DFT results

crystal	symmetry	method	result
orthorhombic YTaC₂	Pnma	DFT-r2SCAN	D(E_F) with spin-orbit interaction 0.24 per eV per atom; cohesive energy including spin-orbit coupling 7.30 eV per atom
monoclinic RbPtPb	C2/m	DFT-r2SCAN	resistivity–mean free path product along the worst axis 194 ×10⁻¹⁶ Ω m²
triclinic Hg₃GeO₄	P1	r2SCAN + SOC	r²SCAN bandgap including SOC 2.13 eV
monoclinic KLiPbSe₂	C2/m	r2SCAN+rVV10	avg. Bader vol. (K) 22.4 Å3; avg. Bader vol. (Li) 3.6 Å3; avg. Bader vol. (Pb) 34.1 Å3; avg. Bader vol. (Se) 41.9 Å3